Calculations on a C interstitial defect in beta-Si3N4 (charge -2, no free-carrier scattering, 1e20 defects/cm³, averaged over directions) with r2SCAN + T-matrix and Boltzmann transport (remark: this method missed its lab check on dopants that give free carriers; the defect's scattering is probably a little low; this method makes the pure crystal's conductivity far too high) yield an increase in inverse thermal conductivity at 300 K of 7.4 m K/kW.